hydroxylated monoclinic HfO2(-111) slab carrying 2.3 terminal OH groups, 2.3 bridging OH groups and 2.3 H2O molecules per square nanometer of surface, surface Hf atom (bonded to 6 O, and to F of the adsorbate; 2.0 Å below the adsorbate-free surface's top heavy atom; one of 2 alike) beside intact adsorbed MoF6, θ = 0.76 nm⁻² | r2SCAN on r2SCAN+rVV10 geometries (remark: a bond of the surface opens) | ground-state partial charge on Hf from Bader analysis: 2.68 e | Hf Bader charge (core-hole state, incl. hole charge): 2.85 e | peak-to-peak variation of the initial-state hafnium 4f7/2 shift among like atoms: 0.06 eV